First-principles data

Ti₂ZrHfS₈ [P2/m] | LDA (remark: doubtful: it includes the strain energy of another functional's geometry) | formation energy per atom: -1.56 eV per atom
B1 calcium monoselenide | r2SCAN (remark: doubtful: it includes the strain energy of another functional's geometry) | formation energy per atom: -2.31 eV per atom [measured: formation enthalpy = -1.91 eV/atom (298 K)]
ferroelectric LiTaO3 [R3c] | PBEsol (remark: doubtful: it includes the strain energy of another functional's geometry) | formation energy per atom: -2.79 eV per atom [measured: formation enthalpy = -1419.2 kJ/mol (hexagonal, 298 K)]
Ta2NbGe4Si2 [C222] | PBEsol | formation energy per atom: -0.44 eV per atom
AlCsS₂ [Fd3̄m] | r2SCAN (remark: doubtful: it includes the strain energy of another functional's geometry) | formation energy per atom: -1.32 eV per atom
SnGeS₃ [P2₁/c] | optB88-vdW (remark: doubtful: it includes the strain energy of another functional's geometry) | formation energy per atom: -0.53 eV per atom
ReMoS₂Se₂ [Cm], sheet, 1 monolayer | rev-vdW-DF2 | formation energy per atom: -0.48 eV per atom
WZrN₂ [P6̄] | PBE | formation energy per atom: -1.00 eV per atom
Pt₄GeSi₃ [P2₁/m] | PBEsol | formation energy per atom: -0.68 eV per atom
Be₂MgPN [C2/m] | PET-OMAD-S (machine-learned potential) | formation energy per atom: -0.59 eV per atom
SnTiS₂Se₂ [Pm], sheet, 1 monolayer | PBE+D3(BJ) | formation energy per atom: -0.71 eV per atom
Zn₂Hg₂CdTe₅ [Imm2] | PBEsol | formation energy per atom: -0.28 eV per atom
B₃N₂P [Cm] | LDA (remark: doubtful: it includes the strain energy of another functional's geometry) | formation energy per atom: -0.71 eV per atom
Sn₂TiSe₆ [R3̄], sheet, 1 monolayer | PBE+D3(BJ) | formation energy per atom: -0.44 eV per atom
Li₃Sr [Fm3̄m] | PBE (remark: doubtful: it includes the strain energy of another functional's geometry) | formation energy per atom: 0.03 eV per atom
IrCoGeSi [P21] | PBEsol | formation energy per atom: -0.41 eV per atom